Calculated properties

r2SCAN on r2SCAN+rVV10 geometries run on bare Cu2O(111) surface, surface Cu atom (bonded to 2 H and O, and to C of the adsorbate; 0.7 Å below the adsorbate-free surface's top heavy atom) beside reacted AlEt3 (split into C4H10Al (on Cu and O) and C2H5O (with O from the slab, with no bond to the surface)), coverage = 0.81/nm2 (remark: another termination may be more stable; the surface is metastable, as it has a lower form; other products may be lower) finished: Bader charge on Cu in the ground state = 0.53 e, Cu Bader charge (core-hole state, incl. hole charge) = 1.07 e
r2SCAN on r2SCAN+rVV10 geometries run on clean Cu(111), surface Cu atom (bonded to 9 Cu, and to N of the adsorbate; 0.2 Å above the adsorbate-free surface's top heavy atom; one of 3 alike) beside reacted Sn(NMe2)4 (split into C6H18N3Sn (on Cu) and C2H6N (on Cu)), coverage = 0.67/nm2 (remark: other products may be lower) finished: Bader charge on Cu in the ground state = 0.18 e, Cu Bader charge (core-hole state, incl. hole charge) = 0.67 e, spread of initial-state Cu 2p3/2 binding-energy shifts over like sites (maximum minus minimum) = 0.07 eV
r2SCAN (VASP) run on aluminum antimonide (AlSb) (F-43m, No. 216), Cu in an interstitial site at the intrinsic (111) stacking fault, charge state +1 finished: net atomic charge of Cu from Bader analysis, lowest-energy site in the fault = -0.1 e, d_min(Cu–Al) at the minimum-energy site in the fault = 2.616 angstrom, Bader charge on Cu in the bulk-like region far from the fault = -0.1 e, minimum Cu–Al distance far from the fault plane = 2.623 angstrom
r²SCAN run on OsAl (Pm-3m, No. 221), Cu replacing Os finished: QTAIM atomic charge q(Cu) = -0.64 e, Cu magnetic moment = 0 μ_B, V_rel = -0.5 Å³, shortest copper-aluminum distance = 2.63 angstrom, shortest copper-osmium distance = 2.98 angstrom